Computed values

amorphous InGaZnO4, Ga atom (bonded to 4 O; 3.40 Å from the defect) at an O vacancy holding one H (charge +1; as H on metal; the missing O was bonded to 2 In and 1 Zn; nearest metals In at 2.0 Å, In at 2.2 Å, Zn at 2.6 Å, Ga at 3.4 Å and Ga at 3.6 Å) / HSE06 on r2SCAN geometries (remark: such values missed their lab check; a learned potential made the glass; includes a lasting rearrangement of the glass; the sign means little, as η is near 1) / ⁷¹Ga quadrupolar coupling constant C_Q: -15.3 MHz